Computed values

Q: What does HSE06 on r²SCAN geometries give for an O atom (bonded to 2 In and 1 Zn; 3.26 Å from the defect) at an O vacancy (charge 0; the missing O was bonded to 3 In; nearest metals In at 1.9 Å, In at 2.1 Å, In at 2.4 Å, Ga at 3.3 Å and Ga at 3.6 Å) in a-InGaZnO4 (low density, 4.75 g/cc) (remark: such values missed their lab check; a learned potential made the glass)?
A: The ¹⁷O QCC (C_Q) is 5.99 MHz.